First-principles data

1. 4H-SiC in P63mc, Cl on C's site next to N on C's site, 4H polytype, charge +1, spin 1/2, on the hexagonal site of C and the hexagonal site of C, about C1 symmetry, nucleus: N with 3 Si at 1.75 to 1.78 Å, part of the defect, 5.06 Å from the atom with the most spin: HSE06 isotropic hyperfine parameter A_iso of ¹⁴N 0.26 MHz, dipolar hyperfine coupling T of ¹⁴N (A∥ = A_iso + 2T) 0.06 MHz, e²Qq/h (¹⁴N) -2.17 MHz, asymmetry of the EFG tensor 0.17, spin-up minus spin-down electron count in the atom's Voronoi cell 0.002 electrons
2. AlN, substitutional iridium impurity at the aluminum site, charge -2, spin 1, about C3v symmetry, nucleus: N with 3 Al at 1.84 Å and 1 Ir at 2.03 Å, 2.03 Å from the atom with the most spin: r2SCAN on HSE06 geometries (remark: in a test radical the isotropic part was over 25% off the all-electron value) isotropic hyperfine parameter A_iso of ¹⁴N 3.86 MHz, dipolar hyperfine coupling T of ¹⁴N (A∥ = A_iso + 2T) -2.10 MHz
3. h-BN in P6₃/mmc, hexagonal, substitutional silicon impurity at the boron site, at the measured lattice, charge 0, spin 1/2, about C3v symmetry, nucleus: N with 2 B at 1.43 Å and 1 Si at 1.69 Å, 1.69 Å from the atom with the most spin, mean of 3 alike: r2SCAN on HSE06 geometries (remark: in a test radical the isotropic part was over 25% off the all-electron value) isotropic hyperfine parameter A_iso of ¹⁴N 21.5 MHz, dipolar hyperfine coupling T of ¹⁴N (A∥ = A_iso + 2T) 3.57 MHz
4. GaN, interstitial fluorine atom neighboring a substitutional aluminum impurity at the gallium site, charge 0, spin 1/2, about Cs symmetry, nucleus: N with 4 Ga at 1.92 to 1.96 Å, 2.79 Å from the atom with the most spin, mean of 2 alike: DD-PBE0 on HSE06 geometries (remark: this charge is never the stable one) isotropic hyperfine parameter A_iso of ¹⁴N 2.11 MHz, dipolar hyperfine coupling T of ¹⁴N (A∥ = A_iso + 2T) 1.20 MHz, e²Qq/h (¹⁴N) -0.53 MHz, spin-up minus spin-down electron count in the atom's Voronoi cell 0.017 electrons
5. orthorhombic N₂OSi₂ in Cmc2₁, orthorhombic, oxygen-on-nitrogen antisite defect neighboring a nitrogen-on-oxygen antisite defect, charge +1, spin 1/2, about C1 symmetry, nucleus: N with 3 Si at 1.69 to 1.74 Å, 2.78 Å from the atom with the most spin: PBEsol on HSE06 geometries isotropic hyperfine parameter A_iso of ¹⁴N 0.61 MHz, dipolar hyperfine coupling T of ¹⁴N (A∥ = A_iso + 2T) 2.73 MHz, e²Qq/h (¹⁴N) -1.77 MHz, spin-up minus spin-down electron count in the atom's Voronoi cell 0.049 electrons
6. monoclinic HfO₂ in P2₁/c, monoclinic, interstitial copper atom neighboring a substitutional nitrogen impurity at the oxygen site, charge +1, spin 1/2, on the O site with 3 Hf at a mean 2.08 Å, about C1 symmetry, nucleus: N with 1 Cu at 1.90 Å and 3 Hf at 2.09 to 2.14 Å, part of the defect, 1.9 Å from the atom with the most spin: r2SCAN on HSE06 geometries (remark: in a test radical the isotropic part was over 25% off the all-electron value) isotropic hyperfine parameter A_iso of ¹⁴N 12.2 MHz, dipolar hyperfine coupling T of ¹⁴N (A∥ = A_iso + 2T) 8.10 MHz
7. HfZrO4 in Pc, Al on Zr's site next to N on O's site, polar orthorhombic phase, Hf and Zr in alternate (001) planes, charge +1, spin 1/2, on the O site with 1 Hf and 2 Zr at a mean 2.11 Å, about C1 symmetry, nucleus: N with 1 O at 1.41 Å, 1 Al at 1.93 Å and 1 Hf at 2.34 Å, part of the defect and with the most spin: PBEsol on HSE06 geometries isotropic hyperfine parameter A_iso of ¹⁴N 21.9 MHz, dipolar hyperfine coupling T of ¹⁴N (A∥ = A_iso + 2T) 38.3 MHz, e²Qq/h (¹⁴N) -6.21 MHz, spin-up minus spin-down electron count in the atom's Voronoi cell 0.749 electrons
8. β-N₄Si₃, interstitial iridium atom, charge 0, spin 1/2, about C1 symmetry, nucleus: N with 3 Si at 1.75 Å, 2.76 Å from the atom with the most spin: DD-PBE0 on HSE06 geometries isotropic hyperfine parameter A_iso of ¹⁴N 7.04 MHz, dipolar hyperfine coupling T of ¹⁴N (A∥ = A_iso + 2T) 1.80 MHz, e²Qq/h (¹⁴N) -1.74 MHz, spin-up minus spin-down electron count in the atom's Voronoi cell 0.039 electrons
9. MgO, substitutional sodium impurity at the magnesium site neighboring a substitutional nitrogen impurity at the oxygen site, charge 0, spin 1, about C2v symmetry, nucleus: N with 5 Mg at 2.19 to 2.22 Å and 1 Na at 2.24 Å, part of the defect and with the most spin: DD-PBE0 on HSE06 geometries isotropic hyperfine parameter A_iso of ¹⁴N 10.3 MHz, dipolar hyperfine coupling T of ¹⁴N (A∥ = A_iso + 2T) -20.0 MHz, e²Qq/h (¹⁴N) -7.55 MHz, spin-up minus spin-down electron count in the atom's Voronoi cell 1.629 electrons
10. bixbyite O₃Y₂, substitutional nitrogen impurity at the oxygen site neighboring a substitutional germanium impurity at the yttrium site, charge +1, spin 1/2, on the Y site with 6 O at a mean 2.28 Å, about C1 symmetry, nucleus: N with 1 Ge at 1.86 Å and 3 Y at 2.54 to 2.64 Å, part of the defect and with the most spin: HSE06 isotropic hyperfine parameter A_iso of ¹⁴N 22.5 MHz, dipolar hyperfine coupling T of ¹⁴N (A∥ = A_iso + 2T) 38.0 MHz, spin-up minus spin-down electron count in the atom's Voronoi cell 0.866 electrons, s-orbital spin population in the atom's PAW sphere 0.019 electrons, p contribution to the site's PAW-sphere spin magnetisation 0.539 electrons